First-principles data

When an O vacancy near the interface of nitrided SiO2 on 4H-SiC(11-20) (2.6 Å into the amorphous SiO2 from interface 1, at a site bonded to 2 Si) is calculated with DFT-HSE06 (remark: one site in one model; a charge may be bound only by the small cell), the net spin moment (charge state +1) is 1 μB, the shortest distance across the vacancy, Si-Si (charge state +1) is 3.77 Å and the largest Hirshfeld spin of one atom, on Si (charge state +1) is 0.66 μB.
When Ga_As near the HfO2/GaAs(110) interface (7.3 Å into the GaAs from interface 1, the upper (110) face of GaAs against HfO2, at a site bonded to 4 Ga) is calculated with DFT-HSE06 (remark: one site in one model), the net spin moment (charge state +1) is 1 μB, the length of the Ga atom's shortest bond, to Ga (charge state +1) is 2.402 Å, the intrinsic atomic orbital (IAO) charge of the Ga atom (charge state +1) is -0.07 e and the largest Hirshfeld spin of one atom, on Ga (charge state +1) is 0.24 μB.
We ran DFT-HSE06 on interstitial O near the interface of amorphous La2O3 on amorphous SiO2 (2.0 Å into the amorphous SiO2 from interface 1, bonded to 1 La + 1 O + 1 Si at charge 0, bonded to 2 Si at charge -2) (remark: one site in one model) and found that its net spin moment (charge state 0) is 0.00 μB, its length of the O atom's shortest bond, to O (charge state 0) is 1.444 Å and its intrinsic atomic orbital (IAO) charge of the O atom (charge state 0) is -0.48 e.
When V_O–H complex near the a-ZrO2/a-SiO2 interface (1.2 Å into the amorphous ZrO2 from interface 1) is calculated with DFT-HSE06 (remark: one site in one model; the passivant doesn't stay bonded at the defect), the net spin moment (charge state +2) is 1 μB, the length of the H atom's shortest bond, to O (charge state +2) is 0.967 Å, the intrinsic atomic orbital (IAO) charge of the H atom (charge state +2) is 0.39 e and the largest Hirshfeld spin of one atom, on Zr (charge state +2) is 0.33 μB.
We ran DFT-HSE06 on H interstitial near the SiO2–Si(111) interface (2.0 Å into the amorphous SiO2 from interface 1, bonded to 1 O at charge +1, bonded to 1 Si at charge -1) (remark: one site in one model) and found that its net spin moment (charge state +1) is 0.00 μB, its length of the H atom's shortest bond, to O (charge state +1) is 0.972 Å and its intrinsic atomic orbital (IAO) charge of the H atom (charge state +1) is 0.43 e.
When V_Ga near the Al2O3/(110)-oriented In0.5Ga0.5As interface (1.0 Å into the In0.5Ga0.5As from interface 1, the upper (110) face of In0.5Ga0.5As against Al2O3, at a site bonded to 3 As + 1 O) is calculated with DFT-HSE06 (remark: one site in one model), the net spin moment (charge state -1) is 0.00 μB and the shortest distance across the vacancy, O-As (charge state -1) is 3.17 Å.
When a complex of hydrogen with silicon-site boron close to where HfO2 meets (001)-oriented Si (0.0 Å into the amorphous HfO2 from interface 1, the upper (001) face of Si against HfO2) is calculated with DFT-HSE06 (remark: one site in one model; the passivant doesn't stay bonded at the defect), the net spin moment (charge state +2) is 0.00 μB.
We ran HSE06+D3(BJ) on an O vacancy near the interface of amorphous SiO2 on monolayer MoS2 (7.3 Å into the amorphous SiO2 from interface 2, at a site bonded to 2 Si) (remark: one site in one model) and found that its net spin moment (charge state 0) is 0.00 μB and its shortest distance across the vacancy, Si-Si (charge state 0) is 2.42 Å.
We ran rev-vdW-DF2 on r²SCAN+rVV10 geometries on one O atom on free-standing monolayer 1H-MoS2 with two S vacancies, one in each face and as close as they can be (at the transition state for passing through) (remark: bonds of the sheet break open) and found that its net spin moment is 2 μB.
When an O vacancy with added 2 H near the interface of amorphous HfO2 on amorphous Al2O3 (0.1 Å into the amorphous Al2O3 from interface 1) is calculated with DFT-HSE06 (remark: one site in one model; the passivant doesn't stay bonded at the defect; the defect moves or rebonds away from this site; its depth differs with its charge), the net spin moment (charge state +4) is 0.00 μB.
We ran DFT-HSE06 on a regular Si-Si bond with added H and F near the interface of SiO2 on Si0.75Ge0.25(001) strained to Si (1.6 Å into the Si0.75Ge0.25 from interface 1) (remark: one site in one model; its depth differs with its charge) and found that its net spin moment (charge state 0) is 0.00 μB.
When an O vacancy with 2 N in place of 2 O beside it near the interface of amorphous Al2O3 on bixbyite In2O3(001) (0.0 Å into the bixbyite In2O3 from interface 1) is calculated with DFT-HSE06 (remark: one site in one model; involves a charge at which two N have bonded as N2 or its anion), the net spin moment (charge state +5) is 1 μB and the largest Hirshfeld spin of one atom, on In (charge state +5) is 0.42 μB.
When a Se vacancy with added H near the interface of amorphous Al2O3 on monolayer WSe2 (1.6 Å into the monolayer WSe2 from interface 1) is calculated with HSE06+D3(BJ) (remark: one site in one model; the passivant doesn't stay bonded at the defect; the defect moves or rebonds away from this site; its depth differs with its charge), the net spin moment (charge state +1) is 0.00 μB, the length of the H atom's shortest bond, to O (charge state +1) is 0.958 Å and the intrinsic atomic orbital (IAO) charge of the H atom (charge state +1) is 0.42 e.
We ran DFT-HSE06 on an O vacancy with added 2 H near the interface of orthorhombic Hf0.5Zr0.5O2(100) on amorphous SiO2 (5.7 Å into the amorphous SiO2 from interface 1) (remark: one site in one model) and found that its net spin moment (charge state +2) is 0.00 μB.
We ran DFT-HSE06 on a Ge monovacancy near the interface between Al2O3 and Ge(001) (7.6 Å into the Ge from interface 1, the upper (001) face of Ge against Al2O3, at a site bonded to 4 Ge) (remark: one site in one model) and found that its net spin moment (charge state -4) is 0.00 μB and its shortest distance across the vacancy, Ge-Ge (charge state -4) is 2.98 Å.
We ran DFT-HSE06 on an O vacancy–NH complex near the amorphous SiO2/amorphous InGaZnO4 interface (model 2) (0.5 Å into the amorphous InGaZnO4 from interface 1) (remark: one site in one model; the passivant doesn't stay bonded at the defect) and found that its net spin moment (charge state +6) is 0.00 μB.